Computed values

ordered Zr₀.₅Ti₀.₅O₂ [P4/mmm] was studied in GGA-PBE, where its mean atomic volume equals 10.4 Å3/atom.